{"formula": "nickel digermanide (NiGe2)", "sg": "Cmce", "case": "Cl_{i} defect", "xc": "r2SCAN", "remark": "with the framework broken", "binding energy (BE) of one additional Cl atom [eV]": -2.57}
{"formula": "W31Ta", "sg": "Fm-3m", "xc": "r2SCAN", "magnetic moment per atom [μB per atom]": 0.00}
{"formula": "C2SO4F4", "sg": "P2_1/c", "xc": "r²SCAN+rVV10", "magnetic moment per atom [μB per atom]": 0.00}
{"formula": "SnRh4La2Sb3", "sg": "P-4m2", "xc": "r2SCAN", "calculated energy band gap [eV]": 0.00}
{"formula": "Fe4V", "sg": "Fmmm", "case": "(110) slab", "xc": "r2SCAN", "work function φ [eV]": 4.09}
{"formula": "Zr3SiO", "sg": "Cmcm", "case": "(130) surface", "xc": "r²SCAN+rVV10", "specific surface energy [J m-2]": 1.78}
{"formula": "PtFe2", "sg": "I4_1/amd", "case": "double counting: fixed, kelvin: 600", "xc": "r²SCAN+DMFT at 600 K with a fixed double counting, paramagnetic", "Eg (DMFT, paramagnetic) [eV]": 0.0, "largest equal-time local moment along one axis in DMFT [μ_B]": 2.61}
{"formula": "Zn4Ta2O9", "sg": "P-3c1", "xc": "r2SCAN", "G [GPa]": 57, "Young's modulus [GPa]": 155}
{"formula": "Sn7RhGa16O32", "sg": "Cm", "xc": "r2SCAN", "remark": "the magnetic order is undecided", "maximum local magnetic moment [μ_B]": 0.61, "μ_0M_s [T]": 0.01, "min(E_non-FM) − EFM [meV per magnetic atom]": 0.0}
{"formula": "Zr4BiTe3", "sg": "P-6m2", "xc": "r2SCAN", "volume per atom [Å3/atom]": 24.6}
{"formula": "chalcopyrite magnesium germanium phosphide", "xc": "r²SCAN+rVV10", "volume per atom [Å3/atom]": 21.9}
{"formula": "Bi3Ni2", "sg": "C2/m", "xc": "r2SCAN", "volumetric mass density [g/cc]": 11.32, "energy relative to the most stable decomposition products [meV atom⁻¹]": 87, "E_coh per atom [eV/atom]": 3.14, "total DOS at the Fermi energy [per eV per atom]": 0.52}